Q: What does RPBE harmonic vibrations give for the −2% strained Rh3Ge/Rh(111) surface at 285 °C?
A: The C–O stretching frequency of atop CO is 2032 cm^-1.

Task: estimate the RPBE harmonic vibrations result for Pt(111)-supported Rh3Au with an intermediate iridium layer (strain −1%, temperature 150 °C).
Answer: C–O stretching frequency of atop CO 2025 cm^-1

Task: estimate the RPBE harmonic vibrations result for −0.2% strained Ru(0001) with a surface layer of Rh and a subsurface layer of Co (T = 190 °C).
Answer: C–O stretching frequency of atop CO 2020 cm^-1

Q: What does PBE give for the Rh3Ag overlayer on Ru-covered Ag(111) held at 0 °C?
A: The C–O stretching frequency of atop CO is 1993 cm^-1.